We ran DFT (r2SCAN) on the H interstitial (H_{i}) in 2H-MoS2 in P6_3/mmc (2H phase, experimental lattice parameters, 0 charge state, Cs symmetry) and found that its bond length r(H–S) in the defect centre is 1.397 Å and its net spin magnetic moment is 1 μ_B.